| Compound | System | Method | Remark | ⁶⁷Zn C_Q magnitude averaged over all sites [MHz] | Magnitude of the ⁶⁷Zn quadrupole coupling constant C_Q averaged over the 11 atoms with 4 O nearest neighbors [MHz] | Magnitude of the ⁶⁷Zn quadrupole coupling constant C_Q averaged over the 3 atoms with 5 O nearest neighbors [MHz] |
|---|---|---|---|---|---|---|
| amorphous InGaZnO_x (In/Ga/Zn molar ratio 2/2/1) | 14 Zn atoms, no defects, quench #2 | r2SCAN | such values missed their lab check; a learned potential made the glass | 19.4 | 21.3 | 12.7 |